Q: What does r2SCAN+U (U by linear response) give for RuFeKF7 in Imma (element: Fe)?
A: The r2SCAN+U band gap (own U, no V) is 2.06 eV.

Q: What does r2SCAN+U give for CrBeO2 in P4_2/mmc?
A: The average volume per atom is 9.1 Å³/atom.